Computed values

Cd5MgS2Se4 (P3m1) was studied in GGA-PBEsol, where its mass density equals 5.004 g/cm³, its average nearest-neighbor distance ⟨d<sub>NN</sub>⟩ equals 2.573 Å, its lattice constant a equals 4.232 Å, its lattice parameter c equals 20.67 Å and its Mg-site bond length averaged over the 4 nearest neighbours equals 2.571 Å. Within GGA-PBE, Pb2SeTe (P3m1) is found to have a mass density of 6.297 g/cm³, an average nearest-neighbor distance ⟨d<sub>NN</sub>⟩ of 3.024 Å, a lattice constant a of 5.369 Å, a lattice parameter c of 6.560 Å and a Pb-site bond length averaged over the 4 nearest neighbours of 3.094 Å. C15 Al<sub>2</sub>Sc (Fd-3m, no. 227) was studied in GGA-PBEsol, where its mass density equals 3.081 g/cm³, its average nearest-neighbor distance ⟨d<sub>NN</sub>⟩ equals 2.814 Å, its lattice constant a equals 7.527 Å and its Al-site bond length averaged over the 6 nearest neighbours equals 2.661 Å. As measured, it has a density of 3.017 g/cm³ (X-ray density) and a = 7.58 Å (Cu2Mg type). Within GGA-PBEsol, TiCo (Pm-3m, no. 221) is found to have a mass density of 7.026 g/cm³, an average nearest-neighbor distance ⟨d<sub>NN</sub>⟩ of 2.540 Å, a lattice constant a of 2.933 Å and a Ti-site bond length averaged over the 8 nearest neighbours of 2.540 Å. In the lab, it shows a = 2.99 Å (A2, probably ordered as B2 type). Mo<sub>3</sub>SnSeTe<sub>7</sub> (P3m1, no. 156) was studied in rev-vdW-DF2, where its mass density equals 7.412 g/cm³, its average nearest-neighbor distance ⟨d<sub>NN</sub>⟩ equals 2.808 Å, its lattice constant a equals 3.522 Å, its lattice parameter c equals 28.75 Å and its Sn-site bond length averaged over the 6 nearest neighbours equals 3.144 Å. NbKS<sub>3</sub> (R3m, no. 160) was studied in GGA-PBE, where its mass density equals 3.131 g/cm³, its average nearest-neighbor distance ⟨d<sub>NN</sub>⟩ equals 2.513 Å, its lattice constant a equals 6.932 Å, its lattice parameter c equals 8.725 Å and its d<sub>avg</sub> (S site to first-shell neighbours) equals 2.280 Å. Within GGA-PBEsol, ordered SrZr<sub>0.5</sub>Ti<sub>0.5</sub>O<sub>3</sub> (P4mm, no. 99) is found to have a mass density of 5.200 g/cm³, an average nearest-neighbor distance ⟨d<sub>NN</sub>⟩ of 2.077 Å, a lattice constant a of 5.638 Å, a lattice parameter c of 4.122 Å and a Sr-site bond length averaged over the 12 nearest neighbours of 2.859 Å. Within GGA-PBE, ordered Zr<sub>1.5</sub>Ti<sub>0.5</sub>N (Imma, no. 74) (Ima2 site ordering) is found to have a mass density of 6.364 g/cm³, an average nearest-neighbor distance ⟨d<sub>NN</sub>⟩ of 2.190 Å, a lattice constant a of 6.476 Å, a unit-cell parameter b of 7.652 Å and a lattice parameter c of 7.362 Å. GaB<sub>6</sub>As<sub>5</sub>Sb<sub>2</sub> (R3m, no. 160) was studied in GGA-PBEsol, where its mass density equals 5.568 g/cm³, its average nearest-neighbor distance ⟨d<sub>NN</sub>⟩ equals 2.109 Å, its lattice constant a equals 3.553 Å, its lattice parameter c equals 61.61 Å and its B-site bond length averaged over the 4 nearest neighbours equals 2.153 Å. RuK<sub>2</sub>Cl<sub>3</sub>Br<sub>3</sub> (R3m, no. 160) was studied in GGA-PBE, where its mass density equals 3.240 g/cm³, its average nearest-neighbor distance ⟨d<sub>NN</sub>⟩ equals 2.674 Å, its lattice constant a equals 7.269 Å, its lattice parameter c equals 17.65 Å and its Ru-site bond length averaged over the 6 nearest neighbours equals 2.423 Å. NbSnSr<sub>2</sub>O<sub>6</sub> (P4/mmm, no. 123) was studied in DFT-LDA, where its mass density equals 6.184 g/cm³, its average nearest-neighbor distance ⟨d<sub>NN</sub>⟩ equals 2.171 Å, its lattice constant a equals 5.689 Å, its lattice parameter c equals 4.006 Å and its Sn-site bond length averaged over the 6 nearest neighbours equals 2.013 Å. Within GGA-PBEsol, Pd4FePt3 (I4/mmm) is found to have a mass density of 15.31 g/cm³, an average nearest-neighbor distance ⟨d<sub>NN</sub>⟩ of 2.735 Å, a lattice constant a of 5.471 Å, a lattice parameter c of 7.733 Å and a Pd-site bond length averaged over the 12 nearest neighbours of 2.735 Å. Within GGA-PBEsol, Sc2InN3 (P-3m1) is found to have a mass density of 5.880 g/cm³, an average nearest-neighbor distance ⟨d<sub>NN</sub>⟩ of 2.246 Å, a lattice constant a of 3.218 Å, a lattice parameter c of 7.769 Å and an In-site bond length averaged over the 6 nearest neighbours of 2.308 Å. Within GGA-PBE, SnInZnNi (P3m1, no. 156) is found to have a mass density of 7.536 g/cm³, an average nearest-neighbor distance ⟨d<sub>NN</sub>⟩ of 2.593 Å, a lattice constant a of 4.242 Å, a lattice parameter c of 5.057 Å and a Sn-site bond length averaged over the 9 nearest neighbours of 2.917 Å. Within GGA-PBEsol, WTa<sub>2</sub> (Fmmm, no. 69) is found to have a mass density of 17.87 g/cm³, an average nearest-neighbor distance ⟨d<sub>NN</sub>⟩ of 2.753 Å, a lattice constant a of 3.223 Å, a unit-cell parameter b of 4.614 Å, a lattice parameter c of 13.64 Å and a Ta-site bond length averaged over the 14 nearest neighbours of 2.995 Å. Within GGA-PBEsol, Fe<sub>2</sub>BaP<sub>2</sub>Cl<sub>2</sub> (C2/m, no. 12) is found to have a mass density of 4.535 g/cm³, an average nearest-neighbor distance ⟨d<sub>NN</sub>⟩ of 2.322 Å, a lattice constant a of 9.925 Å, a unit-cell parameter b of 5.042 Å, a lattice parameter c of 7.202 Å and a ∠(a, c) of the conventional cell of 129.1 deg. Sb<sub>2</sub>Si<sub>3</sub>O<sub>9</sub> (P6<sub>3</sub>/m, no. 176) was studied in PBE+D3(BJ), where its mass density equals 4.109 g/cm³, its average nearest-neighbor distance ⟨d<sub>NN</sub>⟩ equals 1.686 Å, its lattice constant a equals 6.887 Å, its lattice parameter c equals 9.283 Å and its Sb-site bond length averaged over the 3 nearest neighbours equals 2.023 Å. Within GGA-PBE, MgSiN<sub>2</sub> (Ima2, no. 46) is found to have a mass density of 2.787 g/cm³, an average nearest-neighbor distance ⟨d<sub>NN</sub>⟩ of 1.807 Å, a lattice constant a of 5.331 Å, a unit-cell parameter b of 7.111 Å, a lattice parameter c of 5.055 Å and a Si-site bond length averaged over the 4 nearest neighbours of 1.745 Å. Measurements on MgSiN2 (Pna21) find a density of 3140 kg/m³, or 3.14 g/cm³ (ceramic, 300 K). Zn<sub>4</sub>Cd<sub>3</sub>CuO<sub>8</sub> (Cm, no. 8) was studied in GGA-PBEsol, where its mass density equals 6.256 g/cm³, its average nearest-neighbor distance ⟨d<sub>NN</sub>⟩ equals 2.001 Å, its lattice constant a equals 11.97 Å, its unit-cell parameter b equals 6.650 Å, its lattice parameter c equals 5.272 Å and its ∠(a, c) of the conventional cell equals 90.62 deg. NiPtFe (P3m1, no. 156) was studied in GGA-PBEsol, where its mass density equals 13.62 g/cm³, its average nearest-neighbor distance ⟨d<sub>NN</sub>⟩ equals 2.512 Å, its lattice constant a equals 2.640 Å, its lattice parameter c equals 6.254 Å and its Pt-site bond length averaged over the 12 nearest neighbours equals 2.646 Å. Within GGA-PBEsol, Al (P6/mmm, no. 191) is found to have a mass density of 2.667 g/cm³, an average nearest-neighbor distance ⟨d<sub>NN</sub>⟩ of 2.687 Å, a lattice constant a of 4.601 Å, a lattice parameter c of 2.749 Å and a shortest distance between aluminum and a neighbouring atom of 2.656 Å. As measured, Al (phase not stated) has a density of 2.7 g/cm³ (4.2 K, 99.7% purity). Within GGA-PBE, GaNi<sub>2</sub>SrSi (I4mm, no. 107) is found to have a mass density of 5.633 g/cm³, an average nearest-neighbor distance ⟨d<sub>NN</sub>⟩ of 2.511 Å, a lattice constant a of 4.166 Å, a lattice parameter c of 10.29 Å and a Sr-site bond length averaged over the 22 nearest neighbours of 3.492 Å. Within GGA-PBEsol, Ag<sub>5</sub>In<sub>3</sub>O<sub>4</sub> (C2/m, no. 12) is found to have a mass density of 7.139 g/cm³, an average nearest-neighbor distance ⟨d<sub>NN</sub>⟩ of 2.131 Å, a lattice constant a of 10.60 Å, a unit-cell parameter b of 6.158 Å, a lattice parameter c of 8.094 Å and a ∠(a, c) of the conventional cell of 123.4 deg. Within PBE+D3(BJ), Nb3VS8 (Pmm2) is found to have a mass density of 4.443 g/cm³, an average nearest-neighbor distance ⟨d<sub>NN</sub>⟩ of 2.428 Å, a lattice constant a of 3.273 Å, a unit-cell parameter b of 11.81 Å, a lattice parameter c of 5.664 Å and a Nb-site bond length averaged over the 6 nearest neighbours of 2.459 Å. GaBiPAs (P3m1, no. 156) was studied in GGA-PBEsol, where its mass density equals 5.921 g/cm³, its average nearest-neighbor distance ⟨d<sub>NN</sub>⟩ equals 2.509 Å, its lattice constant a equals 3.915 Å, its lattice parameter c equals 8.124 Å and its Bi-site bond length averaged over the 4 nearest neighbours equals 2.896 Å. Within GGA-PBE, Ga<sub>3</sub>YN<sub>4</sub> (R-3m, no. 166) is found to have a mass density of 6.666 g/cm³, an average nearest-neighbor distance ⟨d<sub>NN</sub>⟩ of 2.205 Å, a lattice constant a of 3.171 Å, a lattice parameter c of 60.78 Å and a Ga-site bond length averaged over the 6 nearest neighbours of 2.193 Å. AuSbTeSe (R3m, no. 160) was studied in r²SCAN, where its mass density equals 8.653 g/cm³, its average nearest-neighbor distance ⟨d<sub>NN</sub>⟩ equals 2.882 Å, its lattice constant a equals 4.200 Å, its lattice parameter c equals 19.80 Å and its Sb-site bond length averaged over the 6 nearest neighbours equals 2.997 Å. Within GGA-PBEsol, SnGe<sub>2</sub>C<sub>3</sub> (Imm2, no. 44) is found to have a mass density of 6.320 g/cm³, an average nearest-neighbor distance ⟨d<sub>NN</sub>⟩ of 2.003 Å, a lattice constant a of 3.329 Å, a unit-cell parameter b of 10.01 Å, a lattice parameter c of 4.731 Å and a Ge-site bond length averaged over the 4 nearest neighbours of 1.991 Å. Within GGA-PBEsol, Hg<sub>7</sub>S<sub>5</sub>Se<sub>2</sub> (I-4m2, no. 119) is found to have a mass density of 7.712 g/cm³, an average nearest-neighbor distance ⟨d<sub>NN</sub>⟩ of 2.569 Å, a lattice constant a of 4.222 Å, a lattice parameter c of 41.62 Å and a Hg-site bond length averaged over the 4 nearest neighbours of 2.582 Å. Within GGA-PBE, ordered Al<sub>0.75</sub>In<sub>0.25</sub>N (P-43m, no. 215) is found to have a mass density of 4.412 g/cm³, an average nearest-neighbor distance ⟨d<sub>NN</sub>⟩ of 1.954 Å, a lattice constant a of 4.559 Å and an Al-site bond length averaged over the 4 nearest neighbours of 1.929 Å. Within GGA-PBEsol, Ga2AlAs3 (Cm) is found to have a mass density of 4.755 g/cm³, an average nearest-neighbor distance ⟨d<sub>NN</sub>⟩ of 2.453 Å, a lattice constant a of 6.942 Å, a unit-cell parameter b of 12.03 Å, a lattice parameter c of 6.942 Å and a ∠(a, c) of the conventional cell of 109.5 deg. Within PBE+D3(BJ), NbS<sub>2</sub> (P6<sub>3</sub>mc, no. 186) is found to have a mass density of 4.679 g/cm³, an average nearest-neighbor distance ⟨d<sub>NN</sub>⟩ of 2.467 Å, a lattice constant a of 3.317 Å, a lattice parameter c of 11.70 Å and a Nb-site bond length averaged over the 6 nearest neighbours of 2.467 Å. Experiment gives NbS2 (phase not stated) a density of 4.4 g/cm³.